DFT results

We ran DFT-HSE06 on Cs3Rb4NaCl8 (R-3m) and found that its theoretical E_gap with SO coupling is 6.00 eV.